DFT results

* NdSe3 [Cmcm], using the NdTe3 cell parameters: BEEF-vdW density of states within about 0.2 eV of the Fermi energy 0.562 states/eV per atom, spin polarization near EF 10.16 %, largest local magnetic moment (spin contribution) 3.025 μ_B
* Mg2HfBiO6 [R3]: r2SCAN (remark: doubtful: the average over energy may be far from the value at the Fermi level itself, and can even change the other way) density of states within about 0.2 eV of the Fermi energy 0.484 states/eV per atom
* Rh8Cu [I4/mmm], sheared by +4.5% between the [001] and [100] axes: LDA density of states within about 0.2 eV of the Fermi energy 1.686 states/eV per atom
* PrRhNiSnSb [P4/nmm]: PBEsol density of states within about 0.2 eV of the Fermi energy 2.153 states/eV per atom, spin polarization near EF 72.76 %, largest local magnetic moment (spin contribution) 1.990 μ_B
* HfTaGe [I4/mmm]: rev-vdW-DF2+SOC density of states within about 0.2 eV of the Fermi energy 0.496 states/eV per atom
* Pb2FeMoO6 [Fm-3m]: mBEEF density of states within about 0.2 eV of the Fermi energy 0.197 states/eV per atom, spin polarization near EF -100 %, largest local magnetic moment (spin contribution) 3.946 μ_B
* AlPbTe3 [P-31m]: LDA density of states within about 0.2 eV of the Fermi energy 0.636 states/eV per atom
* Cu5Zn4In [P4/mmm], [110] axis strained uniaxially by +1.6%: r2SCAN density of states within about 0.2 eV of the Fermi energy 0.224 states/eV per atom, tension-positive uniaxial stress 1.635 GPa